r²SCAN on HSE06 geometries run on silicon-I, S_Si–S_Si, +1 charge state, S = 1/2, near-D3d symmetry (remark: probably depends on the cell's size; sensitive to the k-mesh) finished: combined contribution of all sulfur atoms to the net spin magnetisation = 0.04 electrons, combined contribution of all silicon atoms to the net spin magnetisation = 0.96 electrons